DFT results

* 4H-carborundum, Mn_Si defect, 4H, site Si_k, q = -2, 2S = 5: HSE06 Mn–C interatomic distance (4 closest C neighbours) 2.06 Å, force constant k of the Mn–C stretch (4 nearest C atoms) 8.4 eV/Å²